Simulation summary

Crystal	Space group	Case	Functional	Remark	Result
cesium hexabromotungstate(IV)	Fm-3m	-	DFT-PBEsol	-	DOS near E_F (about ±0.2 eV) 1.218 states/eV per atom
HoPtSi(100)	Pnma	3.5 Å thick film	DFT-PBEsol	-	DOS near E_F (about ±0.2 eV) 1.581 states/eV per atom; electron spin polarization in an energy window around E_F -57.51 %; largest single-site spin moment (m_max) 3.515 μ_B
Al2AuZr2	P4/mbm	-	WC	doubtful: it includes the strain energy of another functional's geometry	formation energy per atom -0.60 eV/atom
Pt3Ti2Zn2(0001)	R-3m	19.9 Å thick film	DFT-PBEsol	-	DOS near E_F (about ±0.2 eV) 0.493 states/eV per atom